Calculated properties

Task: estimate the PET-OMat-S (machine-learned potential) result for a Ru-on-Si substitution in orthorhombic silicon(IV) sulfide (1-in-16 replacement) (remark: doubtful: it includes the strain energy of another functional's geometry).
Answer: energy of substitution 3.03 eV

Q: What does r²SCAN give for an Y-on-Pd substitution (site 2 of 2) in D022 TaPd3 [I4/mmm] (1-in-27 replacement)?
A: The energy of substitution is 1.90 eV.

Task: estimate the r²SCAN result for a Ga-on-Zn substitution in Fe3ZnC [Pm-3m] (1-in-8 replacement).
Answer: energy of substitution -0.27 eV

Task: estimate the PET-OMat-S (machine-learned potential) result for V substituting for Hf in Hf2IrNi3Si4 [P-4m2] (1 in 8).
Answer: energy of substitution 2.06 eV

Q: What does PBEsol give for Zn substituting for Mg in Ba2MgPtO6 [Fm-3m] (1 in 4)?
A: The energy of substitution is 3.09 eV.

Task: estimate the HSE06 result for a Ga-on-Ge substitution in Zr5GeSb3 [P63/mcm] (1-in-4 replacement).
Answer: energy of substitution 0.16 eV

Q: What does HSE06 give for a Ta-on-Y substitution in MgYAg6 [C2/m] (1-in-4 replacement)?
A: The energy of substitution is 2.81 eV.

Task: estimate the PBEsol result for a Zr-on-Mn substitution in manganese aluminum (MnAl) [P4/mmm] (1-in-16 replacement).
Answer: energy of substitution 0.80 eV

Task: estimate the PBEsol result for a Si-on-Ga substitution (next to 4 Sb) in Ga6AsSb5 [C2] (1-in-24 replacement) (remark: doubtful).
Answer: energy of substitution 0.84 eV

Task: estimate the mBEEF result for a N-on-C substitution in V4ZnGeC2 [P-6m2] (1-in-8 replacement) (remark: doubtful: it includes the strain energy of another functional's geometry).
Answer: energy of substitution -1.11 eV

Q: What does PBEsol give for Co substituting for Ni (site 2 of 3) in Ni6Sb [P4/mmm] (1 in 24)?
A: The energy of substitution is -0.03 eV.

Q: What does MACE-MPA-0 (machine-learned potential) give for a Zn-on-Cu substitution in Au2CuIn2Sn [P-4m2] (1-in-4 replacement)?
A: The energy of substitution is -0.68 eV.

Task: estimate the LDA result for Cd substituting for In (site 1 of 2) in InGaAs2 [Pmm2] (1 in 6) (remark: doubtful: it includes the strain energy of another functional's geometry).
Answer: energy of substitution 0.76 eV

Q: What does HSE06 give for a F-on-O substitution in Ba2RuFeO6 [Fm-3m] (1-in-24 replacement) (remark: not the ground state; doubtful: it includes the strain energy of another functional's geometry)?
A: The energy of substitution is -1.61 eV.

Q: What does PET-MAD-S 1.6 (machine-learned potential) give for Ta substituting for Ti (next to 4 Cu and 4 Ru) in Ti4Ru3Cu [Pmmm] (1 in 16)?
A: The energy of substitution is 0.76 eV.

Task: estimate the HSE06 result for a Cd-on-Cu substitution in copper sesquioxide (Cu2O3) [Fdd2] (1-in-12 replacement).
Answer: energy of substitution 0.54 eV